First-principles data

crystal & symmetry & method & cell volume per atom [Å³/atom] \\
\hline
ScCuAl & Cmcm & DFT (PBE) & 16 \\